Calculated properties

## wurtzite GaN (space group P63mc), W on Ga's site, charge +1, spin 1, about C3v symmetry, nucleus: Ga with 4 N at 1.93 to 1.98 Å, 3.24 Å from the atom with the most spin, mean of 6 alike
PBEsol on HSE06 geometries results
remark: the isotropic part lacks core polarization
isotropic hyperfine parameter a(⁶⁹Ga): 70.5 MHz
axial hyperfine coupling constant b of ⁶⁹Ga (with A∥ = a + 2b): 2.80 MHz

## β-Ga2O3, Sr dopant on a Ga site, charge +2, spin 3/2, on the Ga site with 6 O at a mean 2.00 Å, about Cs symmetry, nucleus: Ga with 4 O at 1.81 to 1.87 Å, 3.89 Å from the atom with the most spin, mean of 2 alike
PBEsol on HSE06 geometries results
remark: a lower, rearranged state exists; a state with opposed spins is lower; the ground state is unsure; the isotropic part lacks core polarization
isotropic hyperfine parameter a(⁶⁹Ga): -16.1 MHz
axial hyperfine coupling constant b of ⁶⁹Ga (with A∥ = a + 2b): -0.42 MHz